Simulation summary

When Si(NH<sub>2</sub>)<sub>2</sub>F<sub>2</sub> (#12) is calculated with r2SCAN+rVV10, the nearest neighbours (N–H) is 1.02 Å and the nearest neighbours (Si–F) is 1.70 Å.

We ran r2SCAN+rVV10 on Tl<sub>3</sub>YAc<sub>2</sub>Te<sub>6</sub> (#12) and found that its nearest neighbours (Y–Te) is 3.12 Å, its nearest neighbours (Ac–Te) is 3.31 Å and its nearest neighbours (Tl–Te) is 3.43 Å.

We ran DFT-r2SCAN on MgPt<sub>4</sub> (#87) and found that its nearest neighbours (Mg–Pt) is 2.76 Å.

When KTlSnBr6 (P-31c) is calculated with r2SCAN+rVV10, the nearest neighbours (Sn–Br) is 2.63 Å, the nearest neighbours (K–Br) is 3.26 Å and the nearest neighbours (Tl–Br) is 3.27 Å.

When FrLa<sub>2</sub>AgS<sub>4</sub> (#63) is calculated with r2SCAN+rVV10, the nearest neighbours (Ag–S) is 2.53 Å, the nearest neighbours (La–S) is 2.87 Å and the nearest neighbours (Fr–S) is 3.43 Å.

We ran DFT-r2SCAN on NiCuZnAl (#216) and found that its nearest neighbours (Cu–Zn) is 2.51 Å, its nearest neighbours (Ni–Al) is 2.51 Å and its nearest neighbours (Ni–Zn) is 2.51 Å.

We ran DFT-r2SCAN on Tm3Pt (Pnma) and found that its nearest neighbours (Tm–Pt) is 2.74 Å.

We ran DFT-r2SCAN on Fe<sub>3</sub>AlC (#166) and found that its nearest neighbours (Fe–C) is 1.91 Å and its nearest neighbours (Fe–Al) is 2.65 Å.

When Ba<sub>2</sub>Se<sub>3</sub> (#12) is calculated with r2SCAN+rVV10, the nearest neighbours (Se–Se) is 2.72 Å and the nearest neighbours (Ba–Se) is 3.23 Å.

We ran DFT-r2SCAN on Sr<sub>4</sub>Ni (#221) and found that its nearest neighbours (Sr–Ni) is 3.01 Å and its nearest neighbours (Sr–Sr) is 4.25 Å.

We ran DFT-r2SCAN on Y4Ga2O9 (Pbcn) and found that its nearest neighbours (Ga–O) is 1.87 Å and its nearest neighbours (Y–O) is 2.22 Å.

When BaCa2Zn (I4/mmm) is calculated with DFT-r2SCAN, the nearest neighbours (Ca–Zn) is 3.29 Å, the nearest neighbours (Ba–Zn) is 3.38 Å and the nearest neighbours (Ca–Ca) is 3.92 Å.

We ran DFT-r2SCAN on Li<sub>3</sub>Sr<sub>3</sub>La<sub>5</sub>O<sub>12</sub> (#6) and found that its nearest neighbours (Li–O) is 1.90 Å, its nearest neighbours (La–O) is 2.29 Å and its nearest neighbours (Sr–O) is 2.49 Å.

When KTlSnTe2 (C2/m) is calculated with r2SCAN+rVV10, the nearest neighbours (Sn–Te) is 2.86 Å, the nearest neighbours (Tl–Te) is 3.08 Å and the nearest neighbours (K–Te) is 3.49 Å.

We ran DFT-r2SCAN on Ba9Sr4Ca2 (P-3m1) and found that its nearest neighbours (Sr–Sr) is 4.16 Å, its nearest neighbours (Ba–Ba) is 4.18 Å and its nearest neighbours (Ba–Ca) is 4.20 Å.

When Cs<sub>2</sub>TlIrBr<sub>6</sub> (#225) is calculated with r2SCAN+rVV10, the nearest neighbours (Ir–Br) is 2.50 Å, the nearest neighbours (Tl–Br) is 3.05 Å and the nearest neighbours (Cs–Br) is 3.93 Å.